First-principles data

Q: What does DFT-r2SCAN give for K4Zr5O12 in P-3m1?
A: The bulk modulus B_0 is 139 GPa.

Experiment gives Al2O3 (R-3c) a band gap of 8.8 eV (α (sapphire)).
Q: What does DFT-HSE06 give for alpha-Al2O3 in R-3c?
A: The calculated E_g^dir is 8.14 eV.

Q: What does r²SCAN+rVV10 give for the (100) face of BaSm2Se4 in Pnma, no. 62 (remark: 4f levels left out)?
A: The semi-local DFT electron affinity (EA) is 2.83 eV and the semilocal ionization energy is 4.48 eV.

Q: What does DFT-HSE06 give for CuInSiTe4 in I-4, no. 82?
A: The calculated E_g^dir is 1.86 eV and the calculated band gap with SOC is 1.51 eV.